DFT results

At the ωB97M-V/SMD//B3LYP-D4 level, the seventh transition state in the aqueous cleavage of the Si-N bond of Si(NH2)2-NH in the ring Si(NH2)2NH(SiH2NH)3 (a cluster model of silicon nitride) by water (helped by H3PO4) (3 further explicit waters, etchant at 1 mol/L, associative path; at this point: H transfer) shows a Si-N Wiberg bond order (bond to the leaving group) of 0.47, an intrinsic atomic orbital charge on the central Si of 1.74 e and an intrinsic atomic orbital charge on the leaving N of -0.95 e.
According to ωB97M-V/SMD//B3LYP-D4, the second transition state in the aqueous cleavage of the Si-N bond of Si(NHSiH3)2(NH2)-NH2 (a cluster model of silicon nitride) by two HF (3 further explicit waters, etchant at 1 mol/L, its parts already together, associative path; at this point: 2 H transfers) has a Si-N Wiberg bond order (bond to the leaving group) of 0.45, an intrinsic atomic orbital charge on the central Si of 1.76 e and an intrinsic atomic orbital charge on the leaving N of -0.78 e.
At the ωB97M-V/SMD//B3LYP-D4 level, the first transition state in the aqueous cleavage of the Si-N bond of Si(CH3)(NH2)2-NHSiH3 (a cluster model of SiCN) by HF with H3PO4 (3 further explicit waters, etchant at 1 mol/L, its parts already together, associative path; at this point: Si-F forms) shows a Si-N Wiberg bond order (bond to the leaving group) of 0.91, an intrinsic atomic orbital charge on the central Si of 1.70 e, an intrinsic atomic orbital charge on the leaving N of -1.15 e and a Si-F Wiberg bond order (forming bond) of 0.13.
At the ωB97M-V/SMD//B3LYP-D4 level, the first intermediate in the aqueous cleavage of the Si-N bond of SiF3-NHSiH3 (a cluster model of silicon nitride) by H3PO4 (2 further explicit waters, etchant at 1 mol/L, associative path; at this point: adduct) shows a Si-N Wiberg bond order (bond to the leaving group) of 0.81, an intrinsic atomic orbital charge on the central Si of 1.97 e, an intrinsic atomic orbital charge on the leaving N of -1.20 e and a Si-O Wiberg bond order (new bond) of 0.43.
According to ωB97M-V/SMD//B3LYP-D4, the first intermediate in the aqueous acid hydrolysis of the Si-N bond of Si(OH)$_3$-NHSiH$_3$ (a cluster model of silicon nitride) with H$_3$O⁺ (4 further explicit waters, etchant at 1 mol/L, associative path; at this point: adduct) has a Si-N Wiberg bond order (bond to the leaving group) of 0.43, an intrinsic atomic orbital charge on the central Si of 1.86 e and an intrinsic atomic orbital charge on the leaving N of -0.94 e.
At the ωB97M-V/SMD//B3LYP-D4 level, the second intermediate in the aqueous cleavage of the Si-N bond of Si(NH2)F2-NHSiH3 (a cluster model of silicon nitride) by HF with H3PO4 (3 further explicit waters, etchant at 1 mol/L, its parts already together, associative path; at this point: adduct) shows a Si-N Wiberg bond order (bond to the leaving group) of 0.62, an intrinsic atomic orbital charge on the central Si of 1.88 e, an intrinsic atomic orbital charge on the leaving N of -1.16 e and a Si-O Wiberg bond order (new bond) of 0.44.
At the ωB97M-V/SMD//B3LYP-D4 level, the fourth intermediate in the aqueous cleavage of the Si-N bond of Si(SiH3)2(NH2)-NHSiH3 (a cluster model of silicon-rich nitride) by HF2⁻ (3 further explicit waters, etchant at 1 mol/L, associative path; at this point: adduct) shows a Si-N Wiberg bond order (bond to the leaving group) of 0.35, an intrinsic atomic orbital charge on the central Si of 1.21 e and an intrinsic atomic orbital charge on the leaving N of -0.91 e.